Simulation summary

| compound | space group | case | method | remark | ²⁷Al Fermi contact coupling A_iso [MHz] | ²⁷Al anisotropic hyperfine constant b (A∥ = a + 2b) [MHz] |
|---|---|---|---|---|---|---|
| wurtzite AlN | P63mc | Hf on Al's site next to Si on Al's site, charge -1, spin 1/2, about Cs symmetry, nucleus: Al with 4 N at 1.88 to 1.90 Å, 5.29 Å from the atom with the most spin, mean of 2 alike | r²SCAN on HSE06 geometries | the isotropic part lacks core polarization | 12.6 | 0.77 |
| α-alumina | - | Ge-Zn pair (Ge_Al–Zn_Al), charge -1, spin 1/2, about C3 symmetry, nucleus: Al with 6 O at 1.85 to 2.00 Å, 3.56 Å from the atom with the most spin, mean of 3 alike | r²SCAN on HSE06 geometries | this charge is never the stable one; the isotropic part lacks core polarization | 3.74 | 0.69 |